DFT results

Formula; Space group; System; Theory; Remark; Result
NbRh3Ga2; P4/mmm; -; PBEsol; without LO-TO splitting; highest-frequency Γ mode without LO–TO splitting 244 cm^-1
CdFeSn; P4/nmm; -; rVV10; -; heat of formation 0.22 eV atom⁻¹
TiAl₄; R-3m; -; r2SCAN; -; ρλ product along [001] 28.29 10⁻¹⁶ Ω m²
CaLaPtCu; Amm2; -; SevenNet-0 (machine-learned potential); -; "G_VRH 15.10 GPa; aggregate Young's modulus Y (VRH) 41.66 GPa; isotropic Poisson ratio (VRH) 0.380; polycrystalline longitudinal sound velocity 3.216 km/s; transverse sound velocity v_t of the polycrystalline aggregate 1.416 km/s; elastic-constant Debye temperature T_D 164.7 K"
RuCo₂Ni₂; C2/m; -; r2SCAN; -; "mean density of states in a window of roughly ±0.4 eV centred on E_F 1.099 states/eV per atom; spin polarisation near the Fermi level -41.48 %; largest on-site spin moment 1.956 Bohr magnetons"
rhombohedral perovskite LaCuO₃; -; +2.4% strain applied along the [11-20] axis; MS2; -; calculated band gap 0.00 eV
CO2; R-3m; at 6 GPa; rVV10; -; softest optical mode frequency at q = 0 (negative if unstable) 243.5 cm^-1
Sc₂ZrZnCu₂Al₃; Amm2; -; PET-OMat-S (machine-learned potential); -; heat of formation -0.40 eV atom⁻¹
In₃GaSe₃S; Cm; +0.5% strain applied along the [001] axis; r²SCAN-L; -; calculated smallest direct gap 0.862 eV
BiGaO₃; Cm; +2% biaxial (001) strain at constant perpendicular cell length; HSE06; -; "calculated smallest direct gap 4.399 eV; elastic strain energy 7.099 meV atom⁻¹; average in-plane stress (tensile positive) 4.513 GPa"
Ag2CdGeSeS3; Cm; -; PBEsol; -; volume per atom 23.0 Å^3/atom
HfTiSe₂Te₂; P-3m1; -; r²SCAN-L; -; mean density of states in a window of roughly ±0.2 eV centred on E_F 0.431 states/eV per atom
MgAg₆Al; P4/mmm; -; PET-MAD-S 1.6 (machine-learned potential); without LO-TO splitting; highest-frequency Γ mode without LO–TO splitting 213 cm^-1
W2SiGe; Pmmm; on the lattice of Ti2SiGe; PET-OMAD-S (machine-learned potential); -; softest optical mode frequency at q = 0 (negative if unstable) -80.47 cm^-1
Sc₃Co₂Ga; P4/mmm; -; PBEsol; -; "mean density of states in a window of roughly ±0.2 eV centred on E_F 0.510 states/eV per atom; largest on-site spin moment 0.516 Bohr magnetons"
HgZn₄STe₄; I-4; -; PBEsol; -; "elastic constant C13 42.68 GPa; elastic constant C33 72.64 GPa; elastic constant C44 31.33 GPa; isotropic Poisson ratio (VRH) 0.307; polycrystalline longitudinal sound velocity 3.675 km/s; transverse sound velocity v_t of the polycrystalline aggregate 1.938 km/s"